DFT results

Q: What does DFT (r2SCAN) give for the recoil ejection of S from the surface of monolayer of MoS2 (kick 25° from the outward normal at a random open azimuth to the S atom, which has 3 S-Mo bonds to the surface and is outermost, 1.40 nm² cell at 0 K) (remark: on a coarse k-mesh that may miss the band edges)?
A: The calculated E_g (slab, before recoil) is 2.32 eV.

Q: What does DFT (r2SCAN) give for the recoil ejection of OH from the surface of Si0.5Ge0.5(100), with OH on each dimer's Si and H on its Ge, on alternate sides of the row (whole OH group kicked along the outward surface normal, 1 O–Si bond to the surface, group's O atom 0.57 Å below the topmost atom, 1.22 nm² cell, 0 K) (remark: on a coarse k-mesh that may miss the band edges)?
A: The calculated E_g (slab, before recoil) is 1.52 eV.